Computed values

Formula & Symmetry & Case & Theory & E_form [eV atom⁻¹] \\
\hline
VNbO4 & Cmmm & - & r²SCAN & -2.8 \\
SnSb2Te & R3m & - & r2SCAN+rVV10 & -0.1 \\
TaTi7Ni8O24 & R3 & - & r²SCAN & -2.4 \\
Ta2Hg2O7 & C2/c & - & HSE06 & -2.0 \\
MgCd2BeS4 & C2221 & - & HSE06 & -1.0 \\
AsPSe3 & P21/c & - & r2SCAN+D4 & -0.1 \\
Sr4Nb4O13(O2) & P21 & no spin & r²SCAN & -3.0 \\
ZnV2O6 (zinc metavanadate) & C2/m & - & HSEsol & -2.2 \\
MoPoO5 & P21/c & - & r²SCAN & -1.6 \\
Al2Ac & Fd-3m & - & r²SCAN & -0.4 \\
MoNi4Cu2Pb & I-4m2 & - & r²SCAN & 0.0 \\
Co9La2Si & Immm & - & r²SCAN & -0.1 \\
Mg2Cu8GdLiSi4Te4Se12 & Pm & - & r²SCAN & -0.6 \\
AlCu2Sr2 & Immm & - & r²SCAN & -0.1 \\
β-mercuric chromate & - & - & r²SCAN & -1.3 \\
Sn2Ge7Si6 & C2221 & - & r2SCAN+rVV10 & 0.1 \\
SnRb2P2 & Ibam & - & r²SCAN & -0.5 \\
Bi2Pd & I4/mmm & - & r2SCAN+rVV10 & -0.2 \\
SnCa4Se2S3 & Cmcm & - & r²SCAN & -2.0 \\
Ta2Nb2C3As2 & P-3m1 & - & r²SCAN & -0.5 \\
NbCd2HoO6 & P21 & - & r²SCAN & -2.6 \\
Nb4Cu4BiLiCs10Te20 & C2 & - & r2SCAN+rVV10 & -0.8 \\
Ti4Pb2C2O & P-3m1 & - & r²SCAN & -1.1 \\
Ga2Mo3O12 (gallium molybdate) & R-3 & - & r2SCAN+U & -2.0 \\